DFT results

With DFT-PBEsol, we obtain for the (101) surface of SrFe₂As₂ (Sr-122) (I4/mmm, no. 139) (7.4 Å film) (remark: doubtful) a work function of 3.48 eV.
Calculations on In substituting for Sn in a sheet of SnTiSe4 (16.7% In) with DFT-PBEsol yield a work function of 5.76 eV.
With DFT-PBE, we obtain for the (001) surface of rock-salt InN (Fm-3m) (9.3 Å film) (remark: doubtful) a work function of 4.22 eV.
With DFT (LDA), we obtain for a 2D sheet of NbWS₄ (Cm, no. 8) (2 layers) a work function of 6.24 eV.
With DFT-PBEsol, we obtain for a thin (0001)-oriented layer of In (indium) (about 8 Å thick, with Ge for the outermost In) a work function of 4.58 eV.
With DFT-PBEsol, we obtain for a thin (110)-oriented layer of YNbPd (about 9 Å thick, with Ag for the outermost Pd) a work function of 3.45 eV.
Calculations on the (10-11) surface of α-Zr (P63/mmc) (19.7 Å film) with DFT-PBE yield a work function of 3.82 eV. Measurements on Zr (P63/mmc) find a work function of 3.9 eV (thermionic emission).
Calculations on the ordered Mg₀.₂₅Cd₀.₇₅ (111) surface (Pm-3m, no. 221) (10.3 Å film) with PBE+D3(BJ) yield a work function of 3.93 eV.